Simulation summary

zirconium dioxide (ZrO₂) (P4₂/nmc, No. 137), substitutional sodium on the zirconium site (Na_Zr), 1 in every 8 substituted / r2SCAN / lattice parameter along the a axis: 3.695 Å / lattice parameter c: 5.082 Å / average distance from the impurity site to the 4 nearest atoms: 2.383 Å / volume change per atom: 2.278 %
AsSeCl, neutral arsenic antisite on the selenium site (As_Se) in a sheet, periodic cell with 36 atoms / WC / calculated largest energy gap near the Fermi level: 1.171 eV / calculated highest occupied to lowest unoccupied eigenvalue gap: 0.000 eV
FeBi₂HfO₆ (010) surface (P2₁/c, No. 14), 12.0-Å-thick slab / HSE06 / mean nearest-neighbour (NN) spacing: 2.053 Å / extent of the slab's atomic coordinates along the surface normal: 11.27 Å / closest atom–atom distance: 1.905 Å
Fe₃Ni₂ (Pmna, No. 53) / MACE-MPA-0 (machine-learned potential) / atomic volume: 12 Å^3/atom